Calculated properties

Sr$_{4}$Ta$_{2}$O$_{9}$ (No. 165)
functional: Boltzmann equation in r2SCAN
off-diagonal fraction κ$_{OD}$/κ$_{L}$ at 300 K (BTE, r2SCAN): 24.57 %
κ$_{L}$ anisotropy (max/min) at 300 K from the r²SCAN phonon BTE: 1.22
smallest principal value of the lattice thermal conductivity tensor at 300 K calculated with the r²SCAN functional: 1.69 W/m·K
mean ratio of phonon line width to phonon frequency at 300 K (DFT-BTE, r2SCAN): 3.91 %
average κ$_{L}$ at 300 K (BTE, r2SCAN): 1.82 W/m·K

TiVGaN (No. 164)
functional: r²SCAN
ρ$_{calc}$: 6.21 g/cc
decomposition energy (negative if stable): 37 meV per atom
atomization energy per atom: 5.34 eV/atom
density of states at the Fermi level: 0.45 per eV per atom

In$_{2}$V$_{2}$O$_{7}$ (No. 12), start: r²SCAN
functional: spin-polarised G0W0 from r2SCAN
E(lowest empty d) − E$_{CBM}$ (G0W0, r2SCAN starting point): 0.00 eV

PdSbAs (No. 31)
functional: r2SCAN+rVV10
net magnetic moment μ: 0.0 μ_B/atom

Hf$_{4}$PdC$_{3}$ (No. 166)
functional: Boltzmann equation in r2SCAN+rVV10
remark: without scattering by electrons; metallic, and in good metals electrons carry most of the heat; the lattice part leaves out scattering by electrons, so may be too high
κ$_{L}$ anisotropy (max/min) at 300 K from the r²SCAN phonon BTE: 2.37
κ$_{lat}$ along the lowest-conductivity axis (T = 300 K, BTE, r²SCAN): 2.94 W/m·K
average κ$_{L}$ at 300 K (BTE, r2SCAN): 5.63 W/m·K
mean phonon thermal conductivity κ$_{ph}$ at 300 K and 20 nm grain size calculated using r2SCAN with van der Waals corrections: 2.91 W/m·K

Y3Te2 (R-3m)
functional: r²SCAN
signed spin polarisation of the current (majority +, minority −): 0.00 %
min. plasma freq. over all directions: 1.77 eV
maximum plasma frequency over all directions: 1.98 eV
ρλ product: 40.0 10⁻¹⁶ Ω m²
minimum ρλ over the transport axes: 36.1 10⁻¹⁶ Ω m²
ρλ along the worst axis: 50.9 10⁻¹⁶ Ω m²

MgZrO3 (R-3)
functional: r2SCANh
remark: without LO-TO splitting
highest-frequency Γ mode without LO–TO splitting: 671 cm^-1

Sr$_{2}$La$_{2}$MgZr$_{3}$O$_{12}$ (No. 1)
functional: r²SCAN
ρ$_{calc}$: 5.76 g/cc
decomposition energy (negative if stable): 19 meV per atom
atomization energy per atom: 6.79 eV/atom

Ti4NbIn3 (P4/mmm)
functional: r²SCAN
ρ$_{calc}$: 7.07 g/cc
decomposition energy (negative if stable): 20 meV per atom
density of states at the Fermi level: 0.43 per eV per atom

ZrAuGa (No. 187)
functional: r2SCAN, with independent particles
thin-film extinction coefficient (k) at λ = 193 nm: 2.45
real part of the film's complex refractive index at 193 nm: 1.65

Hg$_{2}$CdTeSe$_{2}$ (No. 119), start: HSE06
functional: G0W0 from HSE06 with spin-orbit coupling
class margin from G₀W₀ quasiparticle energies: 0.25 eV
signed inversion gap at the G0W0 level (negative when bands are inverted): 0.25 eV

calcite LuBO3 (R-3c), (11-26) surface
functional: r²SCAN
E$_{surf}$: 1.1 J/m^2

Au$_{3}$Tl$_{2}$Te$_{2}$ (No. 199)
functional: r2SCAN+rVV10
net magnetic moment μ: 0.0 μ_B/atom

La$_{3}$Mn$_{4}$Sn$_{4}$ (No. 71)
functional: r²SCAN
incompressibility: 66 GPa

Ca$_{4}$ZrTi$_{3}$Ge$_{4}$O$_{20}$ (No. 2)
functional: r²SCAN
modulus of rigidity (G): 62 GPa
Young's modulus: 158 GPa

K2PdSe2 (Immm), (011) surface
functional: r2SCAN+rVV10
valence band maximum below the vacuum level: 3.6 eV

Mg$_{2}$In$_{2}$Se$_{5}$ (No. 164), wavelength: 670, thickness: 2000, diameter: 20, bias: 3, gap: HSE06, bands: semilocal, shift: 0.38
functional: AMSET (on r2SCAN's bands)
remark: with an input set by hand
μ$_{e}$ in the photodiode: 205.8 cm2/V·s
hole mobility in the photodiode: 11.5 cm2/V·s

1T-titanium diselenide
functional: r2SCAN+rVV10
net magnetic moment μ: 0.0 μ_B/atom

Ho$_{5}$SiS$_{5}$ (No. 12), (001) surface plane
functional: r²SCAN
work function: 3.9 eV

olivine-type Mg$_{2}$SiS$_{4}$
functional: r2SCAN+rVV10
largest principal value of the r2SCAN BTE lattice thermal conductivity tensor at 300 K: 7.27 W/m·K

YSbSe3 (Pnma)
functional: r2SCAN+rVV10
ρ$_{calc}$: 5.70 g/cc
decomposition energy (negative if stable): 27 meV per atom
atomization energy per atom: 4.25 eV/atom

BeCdSn$_{2}$P$_{4}$ (No. 82), temperature: 300
functional: PBEsol
lattice thermal conductivity κ$_{l}$ parallel to c at T = 300 K from Boltzmann transport calculations with the PBEsol functional: 16.59 W/m·K

Ni$_{18}$MnO$_{20}$ (No. 139)
functional: r2SCAN+U
calculated band gap: 1.8 eV

KLi$_{2}$BO$_{3}$ (No. 62)
functional: r2SCAN+rVV10
net magnetic moment μ: 0.0 μ_B/atom